Simulation summary

- ordered Mg0.125Zn0.875Se (space group F-43m), P_Mg defect, ordered alloy: HSE06 hybrid DFT q_max (stable charge states) 3 e, lowest stable charge state -1 e
- rock-salt PbSe (space group Fm-3m), Ga on Pb's site: DD-RSH-CAM (remark: this method missed its lab check) q_max (stable charge states) 1 e, lowest stable charge state -1 e
- ordered Ga0.875Al0.125As (space group F-43m), Ti_Ga defect, ordered-alloy host, Wyckoff position 24g, coordinated by 4 As atoms (mean bond length 2.46 Å): DD-RSH-CAM (remark: this method missed its lab check) q_max (stable charge states) 1 e, lowest stable charge state -1 e
- ordered Ga0.25Al0.75P (space group P-43m), Si_Ga defect, ordered alloy: DD-RSH-CAM (remark: this method missed its lab check) q_max (stable charge states) 1 e, lowest stable charge state 0.00 e
- ordered In0.25Al0.75As (space group P-43m), C_Al defect, ordered alloy: DD-RSH-CAM (remark: this method missed its lab check) q_max (stable charge states) 1 e
- monoclinic As2Se3, Ba_As defect, 4e Wyckoff site, 3 Se neighbours, mean distance 2.42 Å: HSE06 hybrid DFT (remark: not checked against measurements) q_max (stable charge states) 1 e, lowest stable charge state -1 e
- HfZrO4 (space group P-1), interstitial Cr, an ordered alloy: HSE06 hybrid DFT (remark: a lower state may be missing; this method missed its lab check) q_max (stable charge states) 4 e, lowest stable charge state -1 e
- ordered Mg0.5Zn0.5Se (space group P-4m2), N_Se defect, ordered alloy: HSE06 hybrid DFT (remark: a lower state may be missing; a further charge may be stable; not checked against measurements) q_max (stable charge states) 1 e, lowest stable charge state -1 e
- ordered Mg0.5Zn0.5O (space group Pmc2_1), Ir_Zn defect, ordered alloy: HSE06 hybrid DFT (remark: a further charge may be stable) q_max (stable charge states) 3 e
- rhombohedral perovskite AlLaO3, Si_La defect: HSE06 hybrid DFT (remark: this method missed its lab check) q_max (stable charge states) 1 e, lowest stable charge state -1 e
- ordered Mg0.25Zn0.75Se (space group P-43m), Ti_i defect, ordered alloy: DD-RSH-CAM (remark: a lower state may be missing; a further charge may be stable; this method missed its lab check) q_max (stable charge states) 3 e, lowest stable charge state 0.00 e
- BN (space group F-43m), Au_i defect: r²SCAN with HSE06 band edges (remark: a lower state may be missing; a charge may not be stable; a further charge may be stable; the guest may have taken a host atom's site) q_max (stable charge states) 3 e